First-principles data

diamond-cubic Ge (Fd-3m), S on Ge's site, charge +1, 1 unpaired electron
functional: DFT-r2SCAN
shortest S–Ge interatomic distance: 2.49 angstrom
sulfur–germanium separation for the 2nd through 4th closest neighboring germanium atoms: 2.56 angstrom